First-principles data

Compound  Symmetry  Functional  Remark  Ti₃GaC–Ti₃GaB mixing energy (Pm3̄m endmembers as reference) [meV/atom]
Ti₆Ga₂BC  #225  MS2  doubtful: it includes the strain energy of another functional's geometry  -3.498